DFT results

r²SCAN+rVV10 predicts that the (100) surface of CsRbPdGe2 (space group P42/mcm) has a WF of 2.05 eV.
r2SCAN gives K3TiS3 (space group #64) a net magnetic moment μ of 0.00 μB per atom.
HSE06 gives TiZnAl17As19 (space group #1) a calculated electronic band gap of 1.83 eV.
r2SCAN predicts that the (051) surface of Cu3SeBr2 (space group Imm2) has an E_surf of 0.19 J m-2.
r2SCAN predicts that ScCoRhIn (space group #216) has a ρ of 8.37 g cm⁻³, a cohesive energy (E_coh) of 4.69 eV/atom and a total density of states (TDOS) at EF of 0.337 per eV per atom.
r²SCAN+rVV10 predicts that Zn4Se3Cl2 (space group #31) has a volume of 23.3 Å³ per atom.
HSE06 with spin-orbit coupling where it matters, averaged at 300 K, over all directions predicts that TmAgSe2 (space group #113) (remark: without spin-orbit coupling) has a ⟨mh*⟩ (HSE06) of 0.51 m_0.
r2SCAN gives a (100) slab of CaNiGe3 (space group #107) (without spin polarization) an E_surf of 0.81 J m-2.
r2SCAN gives a (011) slab of Zr2Fe2GeSi (space group #31) an E_surf of 2.12 J m-2.
r2SCAN predicts that LiAu5 (space group #191) has a volume of 20.1 Å³ per atom.
SCAN predicts that Y3N2H3 (space group #166) has a volume of 11.4 Å³ per atom.
r2SCAN gives LaBi2Cu3O3S3 (space group #59) a B0 of 91 GPa.
r2SCAN predicts that Hf4ZnTl2C2 (space group #160) has a formation energy from the elements of -0.51 eV/atom.
HSE06, as a correction to r²SCAN+rVV10 predicts that a (0001) slab of Ca4Cd5O8(OH)F (space group #164) has an IP (HSE06) of 7.45 eV and a HSE06 electron affinity of the most stable surface of 5.23 eV.
r2SCAN predicts that the (0001) surface of Ta2Pt2C (space group P-3m1) has an E_surf of 1.33 J m-2.
r2SCAN predicts that Mn4AlBi2Sb2 (space group #84) has a highest magnetic moment on any atom of 3.94 μB, a μ0M of 0.86 T, an absolute DOS spin polarization at EF of 28 % and a lowest energy among non-FM spin configurations, referenced to FM of 28 meV per magnetic atom.